First-principles data

formula	system	theory	remark	infrared intensity I⊥ (per cell, field perpendicular to the surface plane) [km/mol]
α-cristobalite SiO2(101) with 4.9 single silanols per nm²	band of the O-H stretch of OH bonded to Si (one mode per cell) at the reacting site after the step Mo(CO)6 → Mo(CO)5* + CO, 1.6 nm² cell	rev-vdW-DF2	not checked against measurements; the product may have lower forms	40
otherwise H-terminated Si(110)	band of the Si-H stretch of SiH bonded to three Si (4 modes per cell) at the reacting site after the step SiHCl3(g) → SiCl3* + H* (at two bonded surface atoms (bare Si and bare Si)), lateral cell size 1.3 nm²	DFT-PBEsol	not checked against measurements; the product may have lower forms	13